Calculated properties

Q: What does PBEsol give for a phosphorus dopant on a sulfur site (next to 3 Cr and 1 Mg) in Mg$_2$InCr$_3$S$_8$ (R$\bar{3}$m, no. 166) (on 1 of 16 sublattice sites) (remark: not the ground state)?
A: The net spin magnetization integrated over the cell is 17 μB and the largest local spin magnetic moment μ$_{spin}$ is 2.752 μB.

Task: estimate the BEEF-vdW result for a selenium dopant on an arsenic site in Ga$_6$N$_2$P$_3$As (P3m1, no. 156) (on 1 of 4 sublattice sites) (remark: doubtful: the moment doesn't fit the electron count, so bands are partly filled on this k-mesh).
Answer: net spin magnetization integrated over the cell 0.555 μB and largest local spin magnetic moment μ$_{spin}$ 0.038 μB

Task: estimate the PBEsol result for a ruthenium dopant on a vanadium site in Ba$_3$V$_2$O$_8$ (R$\bar{3}$m, no. 166) (on 1 of 8 sublattice sites).
Answer: net spin magnetization integrated over the cell 1 μB and largest local spin magnetic moment μ$_{spin}$ 0.450 μB

Q: What does r²SCAN+rVV10 give for a cobalt dopant on an iron site in Rb$_3$FeO$_3$ (C2/m, no. 12) (on 1 of 6 sublattice sites)?
A: The net spin magnetization integrated over the cell is 1 μB and the largest local spin magnetic moment μ$_{spin}$ is 3.715 μB.

Q: What does PBEsol give for a neutral nickel-on-manganese antisite (next to 6 Fe, 3 Mn, 1 Ni and 2 Pt) in Mn$_2$Fe$_3$PtNi$_2$ (Pm, no. 6) (supercell of 32 atoms) (remark: doubtful: a reported test of magnetic order or of stability may not show what is said of it)?
A: The net spin magnetization integrated over the cell is 24.13 μB and the largest local spin magnetic moment μ$_{spin}$ is 2.540 μB.

Q: What does PBEsol give for an oxygen dopant on a nitrogen site in alpha-Li$_3$N (on 1 of 8 sublattice sites) (remark: doubtful: the moment doesn't fit the electron count, so bands are partly filled on this k-mesh)?
A: The net spin magnetization integrated over the cell is 0.704 μB and the largest local spin magnetic moment μ$_{spin}$ is 0.007 μB.

Q: What does LDA give for a neutral magnesium vacancy defect (next to 3 S and 1 Se) in ordered Mg$_{0.5}$Cd$_{0.5}$S$_{0.75}$Se$_{0.25}$ (R3m, no. 160) (supercell of 32 atoms) (remark: doubtful)?
A: The net spin magnetization integrated over the cell is 0.000 μB.

Task: estimate the PBEsol result for O substituting for N in pyrite-type GeN2 (Pa-3) (1 in 16).
Answer: net spin magnetization integrated over the cell 1 μB and largest local spin magnetic moment μ$_{spin}$ 0.480 μB

Q: What does r2SCAN give for Lu substituting for Ca in CaPtF6 (R-3) (1 in 4)?
A: The net spin magnetization integrated over the cell is 1 μB and the largest local spin magnetic moment μ$_{spin}$ is 0.216 μB.

Task: estimate the PBEsol result for a magnesium dopant on a lead site in pyrite-type PbO$_2$ (dopant: Mg, 12.5%).
Answer: net spin magnetization integrated over the cell 2.031 μB and largest local spin magnetic moment μ$_{spin}$ 0.249 μB

Q: What does PBEsol give for a phosphorus dopant on an oxygen site (site 2 of 3) in CsLi$_2$H$_3$O$_3$ (P2$_1$/m, no. 11) (dopant: P, 16.7%)?
A: The net spin magnetization integrated over the cell is 1 μB and the largest local spin magnetic moment μ$_{spin}$ is 0.117 μB.

Task: estimate the r2SCAN result for a neutral S vacancy in ScAsS (P4/nmm) (48-atom cell) (remark: doubtful: the moment doesn't fit the electron count, so bands are partly filled on this k-mesh).
Answer: net spin magnetization integrated over the cell 1.19 μB and largest local spin magnetic moment μ$_{spin}$ 0.086 μB

Task: estimate the r2SCAN result for a tungsten dopant on a molybdenum site in CsVMo$_2$O$_8$ (P$\bar{3}$, no. 147) (on 1 of 6 sublattice sites).
Answer: net spin magnetization integrated over the cell 6 μB and largest local spin magnetic moment μ$_{spin}$ 1.519 μB

Q: What does r²SCAN+rVV10 give for a ruthenium dopant on a molybdenum site (site 2 of 2) in β′-MoO$_3$ (on 1 of 8 sublattice sites)?
A: The net spin magnetization integrated over the cell is 2 μB and the largest local spin magnetic moment μ$_{spin}$ is 0.857 μB.

Task: estimate the HISS result for a silicon dopant on a nickel site in Ni$_3$In (P6$_3$/mmc, no. 194) (on 1 of 18 sublattice sites) (remark: doubtful).
Answer: net spin magnetization integrated over the cell 11.01 μB

Q: What does PBEsol give for a nickel dopant on a carbon site in monoclinic Ag$_2$CO$_3$ (on 1 of 6 sublattice sites) (remark: doubtful: the moment doesn't fit the electron count, so bands are partly filled on this k-mesh)?
A: The net spin magnetization integrated over the cell is 3.378 μB and the largest local spin magnetic moment μ$_{spin}$ is 1.680 μB.